DFT results

When RbPbCrF6 (space group P3) is calculated with r2SCAN+U shifted to the HSE06 gap, the zero-frequency electronic refractive index is 1.62, the ε_inf is 2.62, the n(589 nm) is 1.63, the Δn (long-wavelength limit) is 0.039, the Δn at 589 nm is 0.042 and the reciprocal dispersive power is 56.